Simulation summary

## gaseous BH(AsH3), name: (arsine)hydridoboron
ωB97M-V//ωB97X-D3(BJ) results
B 2p character of the added electron's orbital after structural rearrangement of the anion: 84 %
H 1s character of the added electron's orbital after structural rearrangement of the anion: 11 %
square root of the mean-square radius of the rearranged anion's excess-electron orbital: 2.0 Å